| Crystal | Symmetry | Case | Theory | Substitutional energy [eV] |
|---|---|---|---|---|
| Rb2SrCdAs2 | P-4m2 | Ga substituting for Cd, 1 in 4 | r²SCAN+D3(BJ) | 0.8 |